DFT results

Crystal  Symmetry  System  Functional  Remark  Result
WSeTe  P-3m1, trigonal  two-dimensional crystal, 3-layer  r²SCAN+rVV10  doubtful  E_vac − E_VBM 4.22 eV
tetrataenite (NiFe)  -  (110)-oriented surface, slab thickness = 5.2 Å  LDA  -  WF 4.72 eV